Simulation summary

Task: estimate the r²SCAN+rVV10 result for cubic Sc4Sb3 (I-43d).
Answer: elongation of the equilibrium shape 1, flatness of the equilibrium shape 1, mean surface energy of the equilibrium shape 1.128 J/m², formation energy of a 5 nm particle -0.835 eV per atom and sphericity of the equilibrium shape 0.97

Q: What does r²SCAN+rVV10 give for orthorhombic AlSr2Ge3 (Pnma)?
A: The elongation of the equilibrium shape is 1.04, the flatness of the equilibrium shape is 1.112, the share of the equilibrium shape on its main form of face is 23 %, the mean surface energy of the equilibrium shape is 0.85 J/m², the formation energy of a 5 nm particle is -0.427 eV per atom and the sphericity of the equilibrium shape is 0.96.

Q: What does DFT (r2SCAN) give for orthorhombic BiY4Se2 (Cmcm)?
A: The elongation of the equilibrium shape is 1.13, the flatness of the equilibrium shape is 1.05, the share of the equilibrium shape on its main form of face is 55 %, the mean surface energy of the equilibrium shape is 0.728 J/m², the formation energy of a 5 nm particle is -1.293 eV per atom and the sphericity of the equilibrium shape is 0.89.

Q: What does DFT (r2SCAN) give for Zr2NiGa3 (Cm)?
A: The elongation of the equilibrium shape is 1.01, the flatness of the equilibrium shape is 1.09, the share of the equilibrium shape on its main form of face is 25 %, the mean surface energy of the equilibrium shape is 1.681 J/m², the formation energy of a 5 nm particle is -0.433 eV per atom and the sphericity of the equilibrium shape is 0.95.

Q: What does DFT (r2SCAN) give for hexagonal GaZr4C3 (P6_3/mmc)?
A: The elongation of the equilibrium shape is 1.13, the flatness of the equilibrium shape is 1, the share of the equilibrium shape on its main form of face is 56.5 %, the mean surface energy of the equilibrium shape is 2.08 J/m², the formation energy of a 5 nm particle is -0.684 eV per atom and the sphericity of the equilibrium shape is 0.91.

Q: What does DFT (r2SCAN) give for tetragonal BaO2 (I4/mmm)?
A: The elongation of the equilibrium shape is 1, the flatness of the equilibrium shape is 1.43, the share of the equilibrium shape on its main form of face is 58 %, the mean surface energy of the equilibrium shape is 0.43 J/m², the formation energy of a 5 nm particle is -2.020 eV per atom and the sphericity of the equilibrium shape is 0.79.

Q: What does r²SCAN+rVV10 give for rhombohedral Bi8Te9 (R-3m)?
A: The elongation of the equilibrium shape is 1, the flatness of the equilibrium shape is 2.89, the share of the equilibrium shape on its main form of face is 58 %, the mean surface energy of the equilibrium shape is 0.30 J/m², the formation energy of a 5 nm particle is -0.136 eV per atom and the sphericity of the equilibrium shape is 0.76.

Task: estimate the r²SCAN+rVV10 result for monoclinic Sc3Te2Se (C2/m).
Answer: elongation of the equilibrium shape 1.01, flatness of the equilibrium shape 1, share of the equilibrium shape on its main form of face 61 %, mean surface energy of the equilibrium shape 0.662 J/m² and formation energy of a 5 nm particle -1.344 eV per atom